Calculated properties

MgO [Fm-3m], N on O's site next to N on O's site, charge +3, spin 1/2, about C2v symmetry, nucleus: Mg with 4 O at 1.89 to 2.11 Å and 2 N at 1.98 to 2.54 Å, 2.54 Å from the atom with the most spin, mean of 2 alike
functional: HSE06
remark: the isotropic part lacks core polarization
isotropic HFCC of magnesium-25: -12.7 MHz
b(²⁵Mg) = (A∥ − a)/2: -1.61 MHz